Computed values

DFT (r2SCAN) predicts that trigonal Ag3Pt2Sc4 (P-3m1) has a C_abs/V of a small sphere in water (400–700 nm) of 27 μm²/μm³ and a C_abs/V of a small sphere in water (700–1350 nm) of 5.2 μm²/μm³.
DFT (r2SCAN) gives orthorhombic AuPd5Mg2 (Pbam) a volume of 15.5 Å³ per atom.